Computed values

the gas-phase dissociative electron attachment e⁻ + RuO(OH)2 → RuO(OH)⁻ + OH by PBE0-D3(BJ)//ωB97X-D3(BJ) (remark: not checked against measurements; a ground state's spin is unsure) -> thermochemical threshold energy at 0 K 2.00 eV
S(O)H + O⁻ channel of DEA to gaseous HSO2 by PBE0-D3(BJ)//ωB97X-D3(BJ) (remark: not checked against measurements) -> thermochemical threshold energy at 0 K 2.44 eV
dissociative ionization of gaseous P(SH)2 by electron impact to give P(SH) + SH⁺ + 2 e⁻ by r2SCAN-D4//ωB97X-D3(BJ) (remark: not checked against measurements; a ground state's spin is unsure) -> thermochemical threshold energy at 0 K 13.12 eV
gas-phase dissociative ionization e⁻ + Ga(NMe2)3 → Ga(NMe2)2 + NMe2⁺ + 2 e⁻ by B2GP-PLYP-D3(BJ)//ωB97X-D3(BJ) (remark: not checked against measurements; a ground state's spin is unsure; the ion is taken intact, though it has a lower isomer) -> thermochemical threshold energy at 0 K 12.02 eV
TiF + Cl⁻ channel of DEA to gaseous TiFCl by ωB97M-V//ωB97X-D3(BJ) (remark: not checked against measurements) -> thermochemical threshold energy at 0 K 1.38 eV
H⁻ + BFCl⁺ ion-pair channel of gas-phase BHFCl under electron impact by ωB97M-V//ωB97X-D3(BJ) (remark: not checked against measurements) -> thermochemical threshold energy at 0 K 11.54 eV
the gas-phase dissociative electron attachment e⁻ + nPrSH → CH2CH2SH⁻ (as loosely held pieces) + CH3, parent molecule: 1-propanethiol by B2GP-PLYP-D3(BJ)//ωB97X-D3(BJ) (remark: not checked against measurements) -> thermochemical threshold energy at 0 K 1.65 eV
gas-phase reaction e + WO2F2 → WO2F + F⁺ + 2e by r2SCAN-D4//ωB97X-D3(BJ) (remark: not checked against measurements) -> thermochemical threshold energy at 0 K 23.71 eV
the gas-phase dissociative ionization e⁻ + W(PF3) → W⁺ + PF3 + 2 e⁻ by B2GP-PLYP-D3(BJ)//ωB97X-D3(BJ) (remark: not checked against measurements; a ground state's spin is unsure) -> thermochemical threshold energy at 0 K 8.68 eV
gas-phase DI channel e⁻ + RuHCl → 2e⁻ + RuH⁺ + Cl by r2SCAN-D4//ωB97X-D3(BJ) (remark: not checked against measurements; a ground state's spin is unsure) -> thermochemical threshold energy at 0 K 11.96 eV
gas-phase dissociative ionization e⁻ + Mo(tBu)Cl5 → Mo(tBu)Cl4⁺ (as loosely held pieces) + Cl + 2 e⁻ by ωB97M-V//ωB97X-D3(BJ) (remark: not checked against measurements; far from the other functionals; the neutral has a lower form) -> thermochemical threshold energy at 0 K 8.00 eV
gas-phase dissociative electron attachment e⁻ + Ru(allyl)I → Ru(allyl)⁻ + I by B2GP-PLYP-D3(BJ)//ωB97X-D3(BJ) (remark: not checked against measurements; a ground state's spin is unsure; lacks the spin-orbit correction) -> thermochemical threshold energy at 0 K 2.95 eV